First-principles data

InSi<sub>2</sub>TaO<sub>8</sub> in I-4m2, #119, titanium substituting for indium, substituted fraction x = 1/4 by MACE-MPA-0 (machine-learned potential) => substitution energy -3.90 eV